Computed values

optB88-vdW predicts that MgOSc<sub>3</sub> in Pm-3m has a Voigt-Reuss-Hill Poisson ratio ν<sub>VRH</sub> of 0.221, a speed of sound (longitudinal, polycrystalline) of 7.173 km s⁻¹, a transverse wave speed c<sub>T</sub> in a polycrystalline solid of 4.291 km s⁻¹ and a Debye temperature from elastic constants of 539.5 K. r2SCAN gives H<sub>6</sub>Rb<sub>2</sub>Si in Fm-3m a Voigt-Reuss-Hill Poisson ratio ν<sub>VRH</sub> of 0.266, a speed of sound (longitudinal, polycrystalline) of 3.624 km s⁻¹, a transverse wave speed c<sub>T</sub> in a polycrystalline solid of 2.046 km s⁻¹ and a Debye temperature from elastic constants of 276.1 K. PBEsol predicts that AlCo<sub>4</sub>Ti<sub>3</sub> in Im-3m has a Voigt-Reuss-Hill Poisson ratio ν<sub>VRH</sub> of 0.324, a speed of sound (longitudinal, polycrystalline) of 6.435 km s⁻¹, a transverse wave speed c<sub>T</sub> in a polycrystalline solid of 3.283 km s⁻¹ and a Debye temperature from elastic constants of 473.9 K. LDA predicts that AsZr<sub>3</sub> in Pm-3n has a Voigt-Reuss-Hill Poisson ratio ν<sub>VRH</sub> of 0.355, a speed of sound (longitudinal, polycrystalline) of 4.805 km s⁻¹, a transverse wave speed c<sub>T</sub> in a polycrystalline solid of 2.276 km s⁻¹ and a Debye temperature from elastic constants of 284.9 K. PBEsol predicts that BaPt4In in F-43m has a Voigt-Reuss-Hill Poisson ratio ν<sub>VRH</sub> of 0.356, a speed of sound (longitudinal, polycrystalline) of 3.748 km s⁻¹, a transverse wave speed c<sub>T</sub> in a polycrystalline solid of 1.774 km s⁻¹ and a Debye temperature from elastic constants of 221.9 K. In the lab, ClRb (Fm-3m) shows a Poisson's ratio of 0.3 (polycrystal, 298 K), a longitudinal speed of sound of 3.07 km/s (rock salt, 300 K, Hill average of single-crystal elastic constants, ultrasonic pulse), a transverse speed of sound of 1.662 km/s (rock salt, 300 K, Hill average from single-crystal stiffnesses, ultrasonic pulse) and a Debye temperature of 165 K (calorimetric, low-temperature limit). r2SCAN gives B1 ClRb a Voigt-Reuss-Hill Poisson ratio ν<sub>VRH</sub> of 0.288, a speed of sound (longitudinal, polycrystalline) of 3.181 km s⁻¹, a transverse wave speed c<sub>T</sub> in a polycrystalline solid of 1.736 km s⁻¹ and a Debye temperature from elastic constants of 174.4 K. vdW-DF-cx gives OTaTi<sub>3</sub> in Pm-3m a Voigt-Reuss-Hill Poisson ratio ν<sub>VRH</sub> of 0.326, a speed of sound (longitudinal, polycrystalline) of 5.916 km s⁻¹, a transverse wave speed c<sub>T</sub> in a polycrystalline solid of 3.006 km s⁻¹ and a Debye temperature from elastic constants of 414.3 K. HSE06 predicts that AgSnY in F-43m has a Voigt-Reuss-Hill Poisson ratio ν<sub>VRH</sub> of 0.281, a speed of sound (longitudinal, polycrystalline) of 4.258 km s⁻¹, a transverse wave speed c<sub>T</sub> in a polycrystalline solid of 2.348 km s⁻¹ and a Debye temperature from elastic constants of 265.7 K. HISS gives Pd<sub>7</sub>Ti in Fm-3m a Voigt-Reuss-Hill Poisson ratio ν<sub>VRH</sub> of 0.330, a speed of sound (longitudinal, polycrystalline) of 5.041 km s⁻¹, a transverse wave speed c<sub>T</sub> in a polycrystalline solid of 2.538 km s⁻¹ and a Debye temperature from elastic constants of 345.1 K. PBEsol gives RuSn in Pm-3m a Voigt-Reuss-Hill Poisson ratio ν<sub>VRH</sub> of 0.340, a speed of sound (longitudinal, polycrystalline) of 5.052 km s⁻¹, a transverse wave speed c<sub>T</sub> in a polycrystalline solid of 2.486 km s⁻¹ and a Debye temperature from elastic constants of 327.6 K. Measurements on KO3Ta (Pm-3m) find a Poisson's ratio of 0.27 and a Debye temperature of 594 K (cubic perovskite, from elastic constants). PBEsol predicts that cubic KO<sub>3</sub>Ta (starting from the Pm-3m structure) has a Voigt-Reuss-Hill Poisson ratio ν<sub>VRH</sub> of 0.239, a speed of sound (longitudinal, polycrystalline) of 7.325 km s⁻¹, a transverse wave speed c<sub>T</sub> in a polycrystalline solid of 4.290 km s⁻¹ and a Debye temperature from elastic constants of 606.9 K. PBEsol gives BiO<sub>8</sub>SbV<sub>2</sub> in P2 (remark: doubtful: two programs disagree under PBEsol) a Voigt-Reuss-Hill Poisson ratio ν<sub>VRH</sub> of 0.119.